Calculated properties

Within r2SCAN+D4, Bi2OSe2 (space group P4/nmm) is found to have a shear modulus of elasticity of 23 GPa and a Young's modulus of elasticity of 63 GPa.
Within HSE, strontium tetraborate (space group Pmn21) is found to have an electron Fermi-surface complexity factor calculated with the HSE06 hybrid functional of 0.9, a HSE06 conduction-band effective mass in the light-mass direction of 1.14 m₀, a maximum eigenvalue of the electron effective mass tensor at the HSE06 level of 1.95 m₀, a HSE06 minimum direct CB1–CB2 splitting near the CBM of 0.30 eV, an assured electron complexity factor (HSE06) of 0.9 and an assured electron density-of-states effective mass (HSE06) of 1.26 m₀.
Pr15TmI16O80 (space group C2) was studied in r²SCAN, where its formation energy from the elements equals -1.56 eV/atom.
The (10-12) surface of Zr2NiAs2 (space group P63/mmc) (no spin) was studied in r²SCAN, where its surface formation energy equals 1.47 J/m^2.
The (011) face of Sc(NH3)Cl3 (space group P-1) was studied in r²SCAN, where its surface formation energy equals 0.11 J/m^2.
The (010) face of lithium metaantimonate (space group Pnna) was studied in r²SCAN, where its surface formation energy equals 1.32 J/m^2.
Within r2SCAN+rVV10, In2HfS3 (space group P21/m) is found to have a net spin moment of 0.00 Bohr magnetons per atom.
Within r²SCAN, Pd2AgH2 (space group I4/mmm) is found to have a density ρ of 9.95 g/cc, an energy relative to competing phases of 26 meV atom⁻¹, a cohesive energy per atom of 3.22 eV/atom and a Fermi-level density of states of 0.16 per eV per atom.
Within r2SCAN+rVV10, CdPd3P16F48 (space group F-43m) is found to have a density ρ of 2.80 g/cc and a Fermi-level density of states of 0.22 per eV per atom.
Within r²SCAN, W2Si (space group Fddd) is found to have a cell volume per atom of 14.4 Å^3/atom.
The (110) face of Mg11Rh4In9 (space group Cmmm) (slab: large) was studied in r²SCAN, where its meta-GGA (r2SCAN) adsorption energy for *Cl equals -2.47 eV, its energy of adsorption of OH (r²SCAN meta-GGA) equals -2.05 eV and its r²SCAN adsorption energy difference ΔE_Cl − ΔE_OH equals -0.42 eV.
Within an estimate of Ce³⁺'s light (r2SCAN+U ΔSCF and a learned potential's force constants, scaled to measurement), α-barium aluminum pentafluoride is found to have an estimated Ce³⁺ 5d→4f emission energy of 4.38 eV.